monoclinic HfO2 (P21/c), Se on O's site, on the O site with 3 Hf neighbours at a mean 2.08 Å, net spin 0 μB at charge +4 and 1 μB at charge +3, in a metastable form at charge +4 by r²SCAN (remark: it has rearranged away from the named sites; one charge is never the lowest (negative U); such energies were too low in their lab check) -> vertical emission energy for radiative electron capture at charge state +4 1.87 eV
low quartz (SiO2), Si-site Pt (Pt_Si), total magnetization (μB): 1 for q = +1, 2 for q = 0 by DD-r2SCAN (remark: the spin is unsure; such values missed their lab check) -> vertical emission energy for radiative electron capture at charge state +1 6.49 eV, vertical photoionisation energy for electron release from charge state 0 9.12 eV, E_em for hole capture at q = 0 (vertical, if radiative) 1.47 eV, vertical optical transition energy for hole ionization at q = +1 4.10 eV
diamond cubic Si (Fd-3m, no. 227), Zn interstitial defect (Zn_i), total magnetization (μB): 1 for q = +1, 0 for q = 0 by DD-r2SCAN (remark: such values missed their lab check) -> vertical emission energy for radiative electron capture at charge state +1 0.47 eV, vertical photoionisation energy for electron release from charge state 0 0.49 eV, E_em for hole capture at q = 0 (vertical, if radiative) 0.65 eV, vertical optical transition energy for hole ionization at q = +1 0.67 eV
β-Si3N4 (P6_3/m, no. 176), Si-site Ti (Ti_Si), total magnetization (μB): 0 for q = 0, 1 for q = -1 by DD-r2SCAN (remark: such values missed their lab check) -> vertical emission energy for radiative electron capture at charge state 0 2.14 eV, vertical photoionisation energy for electron release from charge state -1 3.77 eV, E_em for hole capture at q = -1 (vertical, if radiative) 3.18 eV, vertical optical transition energy for hole ionization at q = 0 4.81 eV
hexagonal GaN, W interstitial defect (W_i), overall spin moment 2 μB when the defect charge is +2, 1 μB when it is +1, metastable arrangement when it is +1 by HISS (remark: such values missed their lab check) -> vertical emission energy for radiative electron capture at charge state +2 0.12 eV, vertical photoionisation energy for electron release from charge state +1 1.37 eV, E_em for hole capture at q = +1 (vertical, if radiative) 2.68 eV, vertical optical transition energy for hole ionization at q = +2 3.94 eV
4H-SiC (P63mc), B on Si's site next to a vacancy of Si, on the hexagonal site of Si and the hexagonal site of Si, net spin 2 μB at charge -1 and 3 μB at charge -2, in a metastable form at charge -1 by r²SCAN (remark: may be a broken-symmetry spin state; the spin is unsure; the pair isn't bound at some charges; such energies were too low in their lab check) -> vertical emission energy for radiative electron capture at charge state -1 1.01 eV, vertical photoionisation energy for electron release from charge state -2 1.44 eV, E_em for hole capture at q = -2 (vertical, if radiative) 1.17 eV, vertical optical transition energy for hole ionization at q = -1 1.59 eV